First-principles data

With PET-OMAD-S (machine-learned potential), we obtain for PtSeTe (P21/m) an E_f of -0.4 eV atom⁻¹.
Calculations on SrMg2Y (P4/mmm) with DFT-LDA (remark: doubtful: it includes the strain energy of another functional's geometry) yield an E_f of 0.0 eV atom⁻¹.